Calculated properties

As2Se5Sn2 (space group P-3m1) was studied in r2SCAN+rVV10 shifted to the HSE06 gap, where its computed onset above band gap equals 0.20 eV, its onset of direct absorption at 10 per μm equals 0.57 eV, its direct absorption at 589 nm equals 79 per μm and its efficiency of an ideal solar cell 0.5 μm thick by direct absorption equals 5.7 %.

Within r2SCAN shifted to the HSE06 gap, CsP2S7V (space group C2) is found to have a computed onset above band gap of 0.05 eV, an onset of direct absorption at 10 per μm of 3.59 eV, a direct absorption at 589 nm of 0.00 per μm and an efficiency of an ideal solar cell 0.5 μm thick by direct absorption of 6.1 %.

BiNSr3 (space group P6_3/mmc) was studied in r2SCAN shifted to the HSE06 gap with spin–orbit coupling, where its computed onset above band gap equals 0.18 eV, its onset of direct absorption at 10 per μm equals 1.74 eV, its direct absorption at 589 nm equals 18 per μm and its efficiency of an ideal solar cell 0.5 μm thick by direct absorption equals 21.1 %.

Within r2SCAN+rVV10 shifted to the HSE06 gap, Br2Se2V (space group P-1) is found to have a computed onset above band gap of 0.12 eV, an onset of direct absorption at 10 per μm of 2.70 eV, a direct absorption at 589 nm of 0.00 per μm and an efficiency of an ideal solar cell 0.5 μm thick by direct absorption of 17.3 %.

Within r2SCAN+U shifted to the HSE06 gap, Bi2CoGaO6 (space group Cm) is found to have a computed onset above band gap of 0.26 eV, an onset of direct absorption at 10 per μm of 3.35 eV, a direct absorption at 589 nm of 0.00 per μm and an efficiency of an ideal solar cell 0.5 μm thick by direct absorption of 5.0 %.

Within r2SCAN shifted to the HSE06 gap, O6RuScTi (space group P-31c) is found to have a computed onset above band gap of 0.06 eV, an onset of direct absorption at 10 per μm of 2.68 eV, a direct absorption at 589 nm of 0.00 per μm and an efficiency of an ideal solar cell 0.5 μm thick by direct absorption of 11.6 %.

Cl6MnNaRb (space group P312) was studied in r2SCAN+U+rVV10 shifted to the HSE06 gap, where its computed onset above band gap equals 0.10 eV, its onset of direct absorption at 10 per μm equals 2.81 eV, its direct absorption at 589 nm equals 0.00 per μm and its efficiency of an ideal solar cell 0.5 μm thick by direct absorption equals 11.8 %.

CrFeO6Sr2 (space group P1) was studied in r2SCAN+U shifted to the HSE06 gap, where its computed onset above band gap equals 0.21 eV, its onset of direct absorption at 10 per μm equals 2.11 eV, its direct absorption at 589 nm equals 9.9 per μm and its efficiency of an ideal solar cell 0.5 μm thick by direct absorption equals 24.5 %.

Within r2SCAN+U shifted to the HSE06 gap, BiMn2O8Pa (space group I-4m2) is found to have a computed onset above band gap of 0.15 eV, an onset of direct absorption at 10 per μm of 2.59 eV, a direct absorption at 589 nm of 0.28 per μm and an efficiency of an ideal solar cell 0.5 μm thick by direct absorption of 18.0 %.

BiISe2Sr4 (space group P2/m) was studied in r2SCAN+rVV10 shifted to the HSE06 gap, where its computed onset above band gap equals 0.08 eV, its onset of direct absorption at 10 per μm equals 2.26 eV, its direct absorption at 589 nm equals 7.3 per μm and its efficiency of an ideal solar cell 0.5 μm thick by direct absorption equals 16.5 %.

Ba3P3Sn (space group P2_1/c) was studied in r2SCAN+rVV10 shifted to the HSE06 gap, where its computed onset above band gap equals 0.04 eV, its onset of direct absorption at 10 per μm equals 1.83 eV, its direct absorption at 589 nm equals 14 per μm and its efficiency of an ideal solar cell 0.5 μm thick by direct absorption equals 31.8 %.

BeCdSi2As4 (space group I-4) was studied in r2SCAN shifted to the HSE06 gap, where its computed onset above band gap equals 0.23 eV, its onset of direct absorption at 10 per μm equals 2.52 eV, its direct absorption at 589 nm equals 1.8 per μm and its efficiency of an ideal solar cell 0.5 μm thick by direct absorption equals 20.4 %.

CsKPtSe2 (space group Imm2) was studied in r2SCAN+rVV10 shifted to the HSE06 gap, where its computed onset above band gap equals 0.69 eV, its onset of direct absorption at 10 per μm equals 3.17 eV, its direct absorption at 589 nm equals 0.00 per μm and its efficiency of an ideal solar cell 0.5 μm thick by direct absorption equals 6.1 %.

K2O4RbTc (space group I-42m) was studied in r2SCAN shifted to the HSE06 gap, where its computed onset above band gap equals 0.45 eV, its onset of direct absorption at 10 per μm equals 2.87 eV, its direct absorption at 589 nm equals 0.00 per μm and its efficiency of an ideal solar cell 0.5 μm thick by direct absorption equals 6.2 %.

AgBiFe2O8 (space group P1) was studied in r2SCAN+U shifted to the HSE06 gap, where its computed onset above band gap equals 0.12 eV, its onset of direct absorption at 10 per μm equals 0.98 eV, its direct absorption at 589 nm equals 26 per μm and its efficiency of an ideal solar cell 0.5 μm thick by direct absorption equals 25.6 %.

Within r2SCAN+rVV10 shifted to the HSE06 gap, Cs2S6Sc2Zr (space group C2/m) is found to have a computed onset above band gap of 0.75 eV, an onset of direct absorption at 10 per μm of 3.28 eV, a direct absorption at 589 nm of 0.00 per μm and an efficiency of an ideal solar cell 0.5 μm thick by direct absorption of 2.1 %.